Computed values

Task: estimate the r²SCAN+rVV10 result for La₂Sc₂O₅ (Imma).
Answer: theoretical density 5.73 g/cm^3, signed distance to the hull of all other phases (positive above) 86 meV per atom, cohesive energy 6.99 eV/atom and DOS at E_F 0.04 per eV per atom